Computed values

Calculations on monoclinic WCuGdKO6 [P21/m, monoclinic] with HSE06 yield a ΔHf of -2.23 eV per atom.
Calculations on monoclinic FeK8Sb7S16 [C2, monoclinic] with r2SCAN+rVV10 yield a ΔHf of -0.86 eV per atom.
Calculations on cubic TaSnBaNaO6 [F-43m, cubic] with HSE06 yield a ΔHf of -2.48 eV per atom.
With r²SCAN, we obtain for triclinic RuGa8Ag7Te4S12 [P1, triclinic] a ΔHf of -0.47 eV per atom.
Calculations on rhombohedral Pd3CaO7 [R-3, rhombohedral] with r2SCAN+rVV10 yield a ΔHf of -1.01 eV per atom.
Calculations on orthorhombic TaTiO3F3 [Pnma, orthorhombic] with r2SCAN+rVV10 yield a ΔHf of -3.44 eV per atom.
With r2SCAN+rVV10, we obtain for La2Pa [I4/mmm] a ΔHf of 0.14 eV per atom.
With HSE06, we obtain for tetragonal Sc2Ba3O5F2 [I4mm, tetragonal] a ΔHf of -3.44 eV per atom.
With r²SCAN, we obtain for monoclinic Zn3K2H8 [Pc, monoclinic] a ΔHf of -0.16 eV per atom.
Calculations on orthorhombic AlLiC [Fddd, orthorhombic] with r²SCAN yield a ΔHf of -0.19 eV per atom.
Calculations on triclinic Nb4KrF22 [P-1, triclinic] with r2SCAN+rVV10 yield a ΔHf of -2.99 eV per atom.
Calculations on trigonal Tl2TeO6 [P321, trigonal] with r²SCAN yield a ΔHf of -0.95 eV per atom.